Relaxed structures from a DFT study of the reaction O-H* + SiH3(NiPr2) → O-SiH3* + HNiPr2 (first ligand exchange) on GaAs(110), with one OH on each top Ga and one H on each top As

They can include metastable forms and reference structures, such as a clean host or a free molecule. Learned potentials proposed many of the starting structures, and made any amorphous part.

A slab (As30Ga30H26O12Si), relaxed in r2SCAN+rVV10 with the first 42 atoms held:
99
Lattice="11.9803 0 0 0 11.2952 0 0 0 30" pbc="T T F"
H 0.693 4.458 6.005
H 4.683 4.457 6.003
H 8.671 4.458 6
H 0.688 10.106 6.002
H 4.677 10.106 6
H 8.676 10.107 6.001
O 3.862 4.509 6.504
O 7.853 4.507 6.505
O 11.853 4.505 6.507
O 3.858 10.156 6.505
O 7.857 10.155 6.505
O 11.848 10.156 6.504
H 2.028 2.266 6.864
H 6.022 2.264 6.863
H 10.014 2.266 6.864
H 2.027 7.912 6.863
H 6.022 7.912 6.863
H 10.016 7.911 6.863
Ga 0.007 5.607 7.942
Ga 4 5.609 7.94
Ga 7.993 5.608 7.941
Ga 0.006 11.257 7.94
Ga 3.999 11.257 7.94
Ga 7.994 11.256 7.94
As 2.003 1.36 8.065
As 5.997 1.359 8.065
As 9.991 1.36 8.066
As 2.004 7.007 8.065
As 5.997 7.007 8.065
As 9.991 7.006 8.065
Ga 1.995 2.848 10.015
Ga 5.989 2.847 10.014
Ga 9.982 2.848 10.015
As 0 4.254 9.992
As 3.993 4.253 9.988
As 7.986 4.253 9.988
Ga 1.995 8.495 10.015
Ga 5.989 8.495 10.014
Ga 9.983 8.493 10.014
As -0.001 9.901 9.988
As 3.993 9.901 9.988
As 7.987 9.9 9.988
Ga 3.994 0.01 11.982
Ga 7.985 -0.001 11.994
Ga 11.977 0.002 11.994
As 1.995 1.417 11.998
As 5.992 1.419 11.998
As 9.981 1.418 11.991
Ga 3.995 5.64 12.001
Ga 0.002 5.655 11.99
Ga 7.982 5.652 11.99
As 2 7.062 11.992
As 5.987 7.063 11.992
As 9.982 7.064 11.996
Ga 9.98 2.874 13.95
Ga 1.993 2.842 13.984
Ga 5.996 2.832 13.994
As 3.997 4.244 14.014
As 0.005 4.259 13.989
As 7.977 4.263 13.995
Ga 1.986 8.494 13.97
Ga 5.998 8.489 13.974
Ga 9.977 8.486 13.982
As 3.994 9.884 13.964
As 7.988 9.903 14.001
As 11.973 9.9 14
As 1.995 1.342 15.937
As 6.014 1.327 15.943
As 9.991 1.406 15.891
As 2.001 7.009 15.918
As 5.998 7.019 15.933
As 9.992 6.995 15.934
Ga 0.011 5.6 16.043
Ga 7.988 5.608 16.049
Ga 4.002 11.243 15.977
Ga 11.951 11.262 16.04
Ga 4.003 5.617 16.056
Ga 8.039 11.248 16.061
H 2.047 2.249 17.137
H 5.992 2.229 17.146
H 10.022 2.299 17.101
H 1.993 7.916 17.119
H 6.009 7.937 17.126
H 10.014 7.903 17.132
O 3.971 10.058 17.355
O 11.697 10.136 17.445
O 3.848 4.519 17.491
O 7.826 4.471 17.455
O 11.913 4.479 17.467
O 8.122 10.132 17.481
H 9.012 10.129 17.855
H 0.752 4.482 17.973
H 4.666 4.457 17.996
H 8.596 4.479 18.032
H 0.386 10.229 18.132
Si 3.608 10.213 18.929
H 2.151 10.511 19.113
H 4.353 0.028 19.581
H 3.896 8.939 19.631
